DFT results

We ran r2SCAN on r2SCAN+rVV10 geometries on an O atom (bonded to C, and to Hf of the surface; accepting an H bond from O) of intact adsorbed hexafluoroacetylacetone (enol) on amorphous HfO₂ with 6.7 OH groups/nm² (adsorption density 0.84 nm⁻²) (remark: one small patch, and a learned potential made the glass; at best metastable, as a reacted form is lower; a bond of the surface opens) and found that its ground-state partial charge on O from Bader analysis is -1.26 e, its net Bader charge of the core-ionized oxygen atom, core-hole charge included is -0.74 e and its adsorbate's uptake of Bader electrons in response to core ionisation (overstates the charge transfer) is 0.21. We ran r2SCAN on r2SCAN+rVV10 geometries on a surface O atom (bonded to Zn and 2 Ga, and to In of the adsorbate; 0.5 Å below the adsorbate-free surface's top heavy atom) beside the adsorbed product of the step O-In(acac)2* + H2O → O-In(OH)(acac)* + Hacac (earlier: In(acac)3 binds at O-H and loses acac as Hacac) on amorphous InGaZnO4 with 6.9 OH per nm² (coverage 0.86 per nm²) (remark: one small patch, and a learned potential made the glass; the surface is metastable, as it has a lower form; the product may have lower forms) and found that its ground-state partial charge on O from Bader analysis is -1.29 e and its net Bader charge of the core-ionized oxygen atom, core-hole charge included is -0.81 e. We ran r2SCAN on a Zr(Si) center in alpha-quartz silicon dioxide in P3₂21 (charge state 0) and found that its net atomic charge from Bader analysis for one O atom 3.9 Å from the center of the defect is -1.61 e. When an O atom (bonded to 3 Hf at 2.07 to 2.23 Å and 1 La at 2.30 Å; bonded to the added La; 4.8 Å into the monoclinic HfO2(010) from the electrode's outer plane) at La on Hf's site (3.0 Å into the monoclinic HfO2(010) from the electrode's outer plane) in a stack of monoclinic HfO₂(010) slab contacted on both sides by TiN(001), with a surplus of 7.5 O atoms nm⁻² is calculated with r2SCAN (remark: one small model of the interface; includes a wider rearrangement of the stack), the Bader partial charge q of oxygen (ground state) is -1.33 e and the electron accumulation on the atom upon its core ionization, counted over bands within approx. 1 eV of the Fermi level is 0.00.